Calculated properties

crystal; space group; case; functional; density of states N(E) averaged over approximately EF ± 0.4 eV [states/eV per atom]
NbRhPtPd; I-4m2, #119; neutral rhodium-site vacancy, 32-atom simulation cell; AM05; 0.700
Sr2RuGaN; P4/mmm; neutral N-on-Ga antisite, 30-atom cell; HSE06; 0.391